When triclinic AtS [P1̄, No. 2] is calculated with DFT-LDA (remark: doubtful: it relaxed to a cell whose proportions differ from the given one's by over 8%; without LO-TO splitting), the maximum zone-center phonon frequency (no LO-TO splitting) is 437 cm^-1.
We ran r²SCAN on Cu2ZnSiS4 [Pc] (remark: without LO-TO splitting) and found that its maximum zone-center phonon frequency (no LO-TO splitting) is 511 cm^-1.